Calculated properties

Q: What does r2SCAN give for Ge1 Si1 (P6$_{3}$mc, #186)?
A: The elastic stiffness coefficient c$_{33}$ is 193.1 GPa, the elastic stiffness coefficient c$_{44}$ is 55.08 GPa, the polycrystalline Poisson's ratio ν (Hill average) is 0.199, the empirically estimated Vickers hardness is 9.626 GPa, the v$_{L}$ (polycrystal) is 6.570 km s⁻¹ and the isotropic aggregate V$_{S}$ is 4.029 km s⁻¹.